Calculated properties

formula & system & functional & remark & result \\
\hline
gas-phase DI channel e⁻ + Sb(CF3)Cl2 → 2e⁻ + Sb(CF3)Cl⁺ + Cl & - & r²SCAN-D4//ωB97X-D3(BJ) & not checked against measurements & thermochemical threshold energy at 0 K 12.12 eV \\
reaction PhEt* → cyclo[C(CHCH3)CHCHCHCHCH]* + H* on Ru(10-11) & PhEt: ethylbenzene & RPBE//rev-vdW-DF2 & - & activation barrier from the adsorbed reactant 0.22 eV; energy of the transition state relative to the gas-phase reactant -0.38 eV \\